Computed values

Task: estimate the r²SCAN+rVV10 result for Hg5In4Cl4 (C2/m).
Answer: 5d-projected electron count per Hg site in the occupied bands 10, centroid of the occupied Hg 5d PDOS (E_F = 0) -7.36 eV, 5s-projected electron count per In site in the occupied bands 1.6, centroid of the occupied In 5s PDOS (E_F = 0) -4.35 eV, 5p-projected electron count per In site in the occupied bands 1.4 and 3p-projected electron count per Cl site in the occupied bands 5.4

Task: estimate the DFT-r2SCAN result for Ba3In7Sn4 (C2/m).
Answer: 5p-projected electron count per Ba site in the occupied bands 6.0, centroid of the occupied Ba 5p PDOS (E_F = 0) -14.31 eV, 5s-projected electron count per In site in the occupied bands 1.4, centroid of the occupied In 5s PDOS (E_F = 0) -5.07 eV, 5p-projected electron count per In site in the occupied bands 2.0 and centroid of the occupied In 5p PDOS (E_F = 0) -3.22 eV

Q: What does r²SCAN+rVV10 give for C3H9Al3NO14P3 (Cc)?
A: The 2p-projected electron count per C site in the occupied bands is 2.8, the normalized first moment of the occupied C 2p projected density of states about the VBM is -4.59 eV, the 3p-projected electron count per P site in the occupied bands is 1.1, the normalized first moment of the occupied P 3p projected density of states about the VBM is -5.81 eV, the 2p-projected electron count per O site in the occupied bands is 5.1 and the normalized first moment of the occupied O 2p projected density of states about the VBM is -3.46 eV.

Task: estimate the r²SCAN+rVV10 result for C11H13NO2 (C2).
Answer: 2p-projected electron count per N site in the occupied bands 3.5 and normalized first moment of the occupied N 2p projected density of states about the VBM -4.12 eV

Q: What does r²SCAN+rVV10 give for KNaCeSe3 (P21/m)?
A: The 3p-projected electron count per K site in the occupied bands is 6.0, the normalized first moment of the occupied K 3p projected density of states about the VBM is -12.87 eV, the 5d-projected electron count per Ce site in the occupied bands is 2.1, the 4f-projected electron count per Ce site in the occupied bands is 1.0, the normalized first moment of the occupied Ce 4f projected density of states about the VBM is -0.66 eV and the 4p-projected electron count per Se site in the occupied bands is 4.7.

Task: estimate the DFT-r2SCAN result for CaScZnGa (F-43m).
Answer: 3d-projected electron count per Sc site in the occupied bands 1.9, centroid of the occupied Sc 3d PDOS (E_F = 0) -1.62 eV, 3d-projected electron count per Zn site in the occupied bands 10, centroid of the occupied Zn 3d PDOS (E_F = 0) -7.43 eV, 4s-projected electron count per Ga site in the occupied bands 1.5 and centroid of the occupied Ga 4s PDOS (E_F = 0) -6.22 eV

Q: What does DFT-r2SCAN give for HfZr3C2Te2 (P3m1)?
A: The 5d-projected electron count per Hf site in the occupied bands is 3.0, the 4d-projected electron count per Zr site in the occupied bands is 3.0, the 2p-projected electron count per C site in the occupied bands is 3.3, the centroid of the occupied C 2p PDOS (E_F = 0) is -3.50 eV, the 5s-projected electron count per Te site in the occupied bands is 1.7 and the centroid of the occupied Te 5s PDOS (E_F = 0) is -12.57 eV.

Q: What does DFT-r2SCAN give for TiV2Co (Immm)?
A: The 3d-projected electron count per Ti site in the occupied bands is 2.9, the centroid of the occupied Ti 3d PDOS (E_F = 0) is -2.06 eV, the 3d-projected electron count per V site in the occupied bands is 4.0, the centroid of the occupied V 3d PDOS (E_F = 0) is -1.64 eV, the 3d-projected electron count per Co site in the occupied bands is 7.8 and the centroid of the occupied Co 3d PDOS (E_F = 0) is -2.61 eV.

Task: estimate the DFT-r2SCAN result for Ba7Al4Sn9 (Fmm2).
Answer: 5p-projected electron count per Sn site in the occupied bands 3.3 and centroid of the occupied Sn 5p PDOS (E_F = 0) -2.23 eV

Q: What does DFT-r2SCAN give for La3ZrAl8 (R3m)?
A: The 3p-projected electron count per Al site in the occupied bands is 2.1 and the centroid of the occupied Al 3p PDOS (E_F = 0) is -3.01 eV.

Task: estimate the DFT-r2SCAN result for TaMoGaC (P-6m2).
Answer: 4p-projected electron count per Ga site in the occupied bands 2.2, centroid of the occupied Ga 4p PDOS (E_F = 0) -3.57 eV, 2p-projected electron count per C site in the occupied bands 3.2 and centroid of the occupied C 2p PDOS (E_F = 0) -5.65 eV

Q: What does DFT-r2SCAN give for CeSc2WO8 (Cmmm)?
A: The 5d-projected electron count per W site in the occupied bands is 3.0, the normalized first moment of the occupied W 5d projected density of states about the VBM is -4.55 eV, the 2p-projected electron count per O site in the occupied bands is 4.8 and the normalized first moment of the occupied O 2p projected density of states about the VBM is -2.43 eV.